DFT results

Task: estimate the r2SCAN+U result for MnSO3F2 (space group P-1).
Answer: energy of formation -2.00 eV per atom

Task: estimate the r2SCAN result for MnGaP2 (space group I-42d).
Answer: energy of formation -0.33 eV per atom

Task: estimate the optB86b-vdW result for InErNa2Te4 (space group R-3m).
Answer: energy of formation -0.93 eV per atom

Task: estimate the r2SCAN result for AuMgLaLi (space group F-43m).
Answer: energy of formation -0.45 eV per atom